Within HSE06, a neutral aluminum antisite on the arsenic site (Al<sub>As</sub>) (site 1 of 3) in Al<sub>7</sub>P<sub>2</sub>As<sub>3</sub>Sb<sub>2</sub> (#160) (56-atom cell, from the pure elements) (remark: doubtful: it includes the strain energy of another functional's geometry) is found to have a formation energy E<sub>f</sub> of 4.1 eV.